[HSE06] LaAcB2O6 in C2/c: theoretical bandgap = 6.2 eV
[HSE06] Ni2MgO4 in Pnma: theoretical bandgap = 0.0 eV
[HSE06] Cs2C2O4 in P21/c: theoretical bandgap = 5.9 eV
[HSE06] UFeCl6 in C2/m: theoretical bandgap = 3.1 eV